Computed values

| Compound | Space group | Case | Method | Remark | Result |
|---|---|---|---|---|---|
| monoclinic Al<sub>3</sub>BNP<sub>3</sub> | Cm | at a pressure of 4 GPa | r2SCAN | - | average volume per atom 15.1 A^3/atom |
| rhombohedral MoZn<sub>2</sub> | R-3m | - | BEEF-vdW | - | average volume per atom 15.4 A^3/atom |
| orthorhombic Ta<sub>3</sub>Nb<sub>2</sub>Mo | Cmmm | - | r2SCAN | - | density ρ 13.01 g/cc; average nearest-neighbour interatomic distance 2.764 Å; a-axis lattice constant 3.275 Å; b 13.72 Å; unit-cell edge length c 4.686 Å; mean Nb–neighbor distance (8 nearest neighbors) 2.829 Å |
| tetragonal ZnTlAlS<sub>4</sub> | I-4 | - | HLE17 | doubtful | m<sub>h</sub>* (harmonic average over directions) 1.151 m_e |